DFT results

Crystal, Space group, Case, Functional, Result
BeTlBr3, C2/m, "(001) surface, 16.3 Å film", HSE06, calculated smallest direct gap 4.844 eV
PbBiAsO5, P-1, -, MACE-MPA-0 (machine-learned potential), elastic Debye temperature 214.9 K
Ni6BSn2, Fm-3m, -, r²SCAN, density of states within about 0.2 eV of the Fermi level 0.618 states/eV per atom
Zr3CN, R3m, "point defect Ti_Zr (next to 3 N), 1/21 substitution", r²SCAN+D3(BJ), density of states within about 0.4 eV of the Fermi level 0.440 states/eV per atom; spin polarisation near the Fermi level -15.87 %; net spin moment of the cell 3.889 μB; largest spin moment on one atom 0.144 μB